Computed values

An O atom (bonded to 1 In and 3 Ga; to 1 In and 2 Ga without the defect; 3.43 Å from the defect) at an O vacancy holding one H (charge -1; as H on metal; the missing O was bonded to 1 In, 1 Ga and 1 Zn; nearest metals Ga at 1.7 Å, Zn at 1.7 Å, In at 2.4 Å, Ga at 2.6 Å and In at 2.9 Å) in amorphous InGaZnO4 was studied in LAK on r2SCAN geometries (remark: such values missed their lab check; a learned potential made the glass; it may ionize in a larger cell; metals trap two of the electrons, and in HSE06 such forms are almost never as stable as charge +1; the sign means little, as η is near 1), where its ¹⁷O quadrupolar coupling constant C_Q equals 2.69 MHz. An O atom (bonded to 1 In and 2 Ga; 3.92 Å from the defect) at interstitial H (charge +1; as a hydroxyl; nearest metals Ga at 2.4 Å, Ga at 2.5 Å, In at 2.6 Å, Ga at 2.7 Å and In at 3.0 Å) in amorphous In-Ga-Zn oxide (In:Ga:Zn = 1:2:1) was studied in r²SCAN (remark: such values missed their lab check; a learned potential made the glass), where its ¹⁷O quadrupolar coupling constant C_Q equals 6.09 MHz and its quadrupolar asymmetry parameter ηQ equals 0.36. An O atom (bonded to 2 In and 1 Zn; to 2 In and 2 Zn without the defect; 3.92 Å from the defect) at an O vacancy holding one H (charge +1; as H on metal; the missing O was bonded to 2 In and 1 Zn; nearest metals Zn at 1.8 Å, In at 2.0 Å, In at 2.3 Å, In at 3.2 Å and Zn at 3.5 Å) in a-In-Zn-O (cation ratio In:Zn = 1:2) was studied in HSE06 on r2SCAN geometries (remark: such values missed their lab check; a learned potential made the glass; the sign means little, as η is near 1), where its ¹⁷O quadrupolar coupling constant C_Q equals 4.09 MHz. An O atom (bonded to 3 In, 1 Ga and 1 Zn; to 3 In and 1 Ga without the defect; 2.65 Å from the defect) at an O vacancy holding two H (charge 0; as two H on metals; the missing O was bonded to 3 In and 1 Zn; nearest metals In at 2.2 Å, Zn at 2.2 Å, In at 2.3 Å, In at 2.5 Å and Ga at 3.2 Å) in amorphous multicomponent oxide with In, Ga and Zn cations in a mole ratio of 4:1:1 was studied in r²SCAN (remark: such values missed their lab check; a learned potential made the glass), where its ¹⁷O quadrupolar coupling constant C_Q equals -1.98 MHz and its quadrupolar asymmetry parameter ηQ equals 0.56. Within r²SCAN, an O atom (bonded to 3 Ga at 1.85 to 1.89 Å) in a-Ga-Zn-O (cation ratio Ga:Zn = 5:1) (quenched sample no. 3, free of defects) (remark: such values missed their lab check; a learned potential made the glass) is found to have a ¹⁷O quadrupolar coupling constant C_Q of 6.49 MHz and a quadrupolar asymmetry parameter ηQ of 0.27. An O atom (bonded to 2 In and 2 Ga at 2.00 to 2.16 Å) in a-In-Ga-O (cation ratio In:Ga = 3:1) (quenched sample no. 6, free of defects) was studied in HSE06 on r2SCAN geometries (remark: such values missed their lab check; a learned potential made the glass), where its ¹⁷O quadrupolar coupling constant C_Q equals -1.75 MHz. An O atom (bonded to 1 Ga and 2 Zn at 1.82 to 2.04 Å) in a-Ga-Zn-O (cation ratio Ga:Zn = 1:1) (quenched sample no. 7, free of defects) was studied in HSE06 on r2SCAN geometries (remark: such values missed their lab check; a learned potential made the glass), where its ¹⁷O quadrupolar coupling constant C_Q equals 5.42 MHz. Within r²SCAN, an O atom (bonded to 2 Ga and 1 Zn; 3.76 Å from the defect) at interstitial H (charge -1; as a hydroxyl; nearest metals Ga at 2.5 Å, Zn at 2.7 Å, Ga at 2.8 Å, Zn at 2.9 Å and In at 2.9 Å) in amorphous In-Ga-Zn oxide (In:Ga:Zn = 1:3:6) (remark: such values missed their lab check; a learned potential made the glass; metals trap two of the electrons, and in HSE06 such forms are almost never as stable as charge +1; includes a lasting rearrangement of the glass; the sign means little, as η is near 1) is found to have a ¹⁷O quadrupolar coupling constant C_Q of 5.11 MHz and a quadrupolar asymmetry parameter ηQ of 0.90. An O atom (bonded to 3 Ga; 3.88 Å from the defect) at an O vacancy holding one H (charge +1; as H on metal; the missing O was bonded to 4 Ga; nearest metals Ga at 1.9 Å, Ga at 2.2 Å, Ga at 2.3 Å, Ga at 2.5 Å and Ga at 3.3 Å) in a-In-Ga-O (cation ratio In:Ga = 1:5) was studied in LAK on r2SCAN geometries (remark: such values missed their lab check; a learned potential made the glass), where its ¹⁷O quadrupolar coupling constant C_Q equals 5.09 MHz. Within HSE06 on r2SCAN geometries, an O atom (bonded to 2 In and 1 Ga at 1.94 to 2.12 Å) in amorphous In-Ga-Zn oxide (In:Ga:Zn = 1:4:1) (defect-free, quenched sample 5) (remark: such values missed their lab check; a learned potential made the glass) is found to have a ¹⁷O quadrupolar coupling constant C_Q of 3.90 MHz. Within r²SCAN, an O atom (bonded to 4 Ga at 1.92 to 2.24 Å) in amorphous Ga2O3 (defect-free, quenched sample 5) (remark: such values missed their lab check; a learned potential made the glass; the sign means little, as η is near 1) is found to have a ¹⁷O quadrupolar coupling constant C_Q of 2.64 MHz and a quadrupolar asymmetry parameter ηQ of 0.90. Within r²SCAN, an O atom (bonded to 2 In and 1 Zn; to 3 In and 1 Zn without the defect; 3.04 Å from the defect) at an O vacancy holding one H (charge -1; as H on metal; the missing O was bonded to 3 In; nearest metals In at 2.1 Å, In at 2.2 Å, In at 2.3 Å, Zn at 3.1 Å and Zn at 3.2 Å) in a-In-Zn-O (cation ratio In:Zn = 1:1) (remark: such values missed their lab check; a learned potential made the glass; it may ionize in a larger cell; metals trap two of the electrons, and in HSE06 such forms are almost never as stable as charge +1) is found to have a ¹⁷O quadrupolar coupling constant C_Q of 1.63 MHz and a quadrupolar asymmetry parameter ηQ of 0.40. An O atom (bonded to 3 In and 1 Ga at 1.90 to 2.29 Å) in amorphous multicomponent oxide with In, Ga and Zn cations in a mole ratio of 5:1:6 (quenched sample no. 6, free of defects) was studied in HSE06 on r2SCAN geometries (remark: such values missed their lab check; a learned potential made the glass), where its ¹⁷O quadrupolar coupling constant C_Q equals -2.19 MHz. Within LAK on r2SCAN geometries, an O atom (bonded to 1 In and 2 Ga; to 2 In and 2 Ga without the defect; 2.47 Å from the defect) at interstitial H (charge -1; as a hydroxyl; nearest metals Ga at 2.3 Å, Ga at 2.5 Å, Ga at 2.5 Å, Ga at 2.6 Å and In at 3.0 Å) in a-In-Ga-O (cation ratio In:Ga = 1:2) (remark: such values missed their lab check; a learned potential made the glass; metals trap two of the electrons, and in HSE06 such forms are almost never as stable as charge +1; includes a lasting rearrangement of the glass) is found to have a ¹⁷O quadrupolar coupling constant C_Q of 3.86 MHz. Within r²SCAN, an O atom (bonded to 3 In and 1 Zn; 3.88 Å from the defect) at interstitial H (charge -1; as a hydroxyl; nearest metals Zn at 2.5 Å, Zn at 2.5 Å, Zn at 2.6 Å, Zn at 2.7 Å and In at 2.9 Å) in a-In-Zn-O (cation ratio In:Zn = 1:5) (remark: such values missed their lab check; a learned potential made the glass; it may ionize in a larger cell; metals trap two of the electrons, and in HSE06 such forms are almost never as stable as charge +1; includes a lasting rearrangement of the glass; the sign means little, as η is near 1) is found to have a ¹⁷O quadrupolar coupling constant C_Q of 2.53 MHz and a quadrupolar asymmetry parameter ηQ of 0.95. Within HSE06 on r2SCAN geometries, an O atom (bonded to 2 Ga and 1 Zn at 1.87 to 1.94 Å) in amorphous In-Ga-Zn oxide (In:Ga:Zn = 2:3:1) (defect-free, quenched sample 4) (remark: such values missed their lab check; a learned potential made the glass; the sign means little, as η is near 1) is found to have a ¹⁷O quadrupolar coupling constant C_Q of 5.55 MHz. Within r²SCAN, an O atom (bonded to 3 In at 2.00 to 2.13 Å) in a-In-Ga-O (cation ratio In:Ga = 2:1) (quenched sample no. 7, free of defects) (remark: such values missed their lab check; a learned potential made the glass) is found to have a ¹⁷O quadrupolar coupling constant C_Q of 4.73 MHz and a quadrupolar asymmetry parameter ηQ of 0.79. Within LAK on r2SCAN geometries, an O atom (bonded to 2 In and 2 Zn; 3.15 Å from the defect) at an O vacancy holding one H (charge -1; as H on metal; the missing O was bonded to 4 In; nearest metals In at 1.7 Å, In at 2.4 Å, In at 2.5 Å, In at 2.5 Å and Zn at 2.8 Å) in a-In-Zn-O (cation ratio In:Zn = 2:1) (remark: such values missed their lab check; a learned potential made the glass; it may ionize in a larger cell; metals trap two of the electrons, and in HSE06 such forms are almost never as stable as charge +1; includes a lasting rearrangement of the glass) is found to have a ¹⁷O quadrupolar coupling constant C_Q of 1.11 MHz. An O atom (bonded to 2 Ga and 1 Zn; to 2 Ga and 2 Zn without the defect; 3.05 Å from the defect) at an O vacancy (charge 0; the missing O was bonded to 2 Ga and 2 Zn; nearest metals Ga at 1.6 Å, Ga at 1.8 Å, Zn at 2.5 Å, Zn at 2.6 Å and Zn at 2.8 Å) in a-Ga-Zn-O (cation ratio Ga:Zn = 2:1) was studied in LAK on r2SCAN geometries (remark: such values missed their lab check; a learned potential made the glass), where its ¹⁷O quadrupolar coupling constant C_Q equals 2.40 MHz. Within HSE06 on r2SCAN geometries, an O atom (bonded to 4 In at 2.10 to 2.32 Å) in amorphous In-Ga-Zn oxide (In:Ga:Zn = 10:1:1) (defect-free, quenched sample 6) (remark: such values missed their lab check; a learned potential made the glass) is found to have a ¹⁷O quadrupolar coupling constant C_Q of -2.46 MHz. Within HSE06 on r2SCAN geometries, an O atom (bonded to 2 In, 1 Ga and 1 Zn at 1.98 to 2.25 Å) in amorphous multicomponent oxide with In, Ga and Zn cations in a mole ratio of 2:1:3 (quenched sample no. 5, free of defects) (remark: such values missed their lab check; a learned potential made the glass) is found to have a ¹⁷O quadrupolar coupling constant C_Q of -2.30 MHz. An O atom (bonded to 4 Zn; 3.18 Å from the defect) at an O vacancy (charge +2; the missing O was bonded to 1 In and 2 Zn; nearest metals Zn at 2.2 Å, In at 2.2 Å, Zn at 2.2 Å, Zn at 2.5 Å and Zn at 2.8 Å) in a-In-Zn-O (cation ratio In:Zn = 1:3) was studied in LAK on r2SCAN geometries (remark: such values missed their lab check; a learned potential made the glass), where its ¹⁷O quadrupolar coupling constant C_Q equals -1.48 MHz. An O atom (bonded to 2 In and 1 Ga; to 2 In, 1 Ga and 1 Zn without the defect; 3.42 Å from the defect) at interstitial H (charge -1; as a hydroxyl; nearest metals Ga at 2.3 Å, Zn at 2.5 Å, Ga at 2.5 Å, Ga at 2.8 Å and Zn at 3.0 Å) in amorphous multicomponent oxide with In, Ga and Zn cations in a mole ratio of 1:1:2 was studied in r²SCAN (remark: such values missed their lab check; a learned potential made the glass; metals trap two of the electrons, and in HSE06 such forms are almost never as stable as charge +1; includes a lasting rearrangement of the glass), where its ¹⁷O quadrupolar coupling constant C_Q equals 5.05 MHz and its quadrupolar asymmetry parameter ηQ equals 0.27. Within r²SCAN, an O atom (bonded to 2 In and 2 Zn at 1.91 to 2.24 Å) in amorphous multicomponent oxide with In, Ga and Zn cations in a mole ratio of 3:1:1 (quenched sample no. 8, free of defects) (remark: such values missed their lab check; a learned potential made the glass) is found to have a ¹⁷O quadrupolar coupling constant C_Q of 2.36 MHz and a quadrupolar asymmetry parameter ηQ of 0.27.